compound & symmetry & theory & remark & ΔE_mix vs. Cm MgCuInTe3 and Cm MgCuInS3 [meV per atom] \\
\hline
MgCuInTeS2 & Cm & HSE06 & doubtful: it includes the strain energy of another functional's geometry & 23.01 \\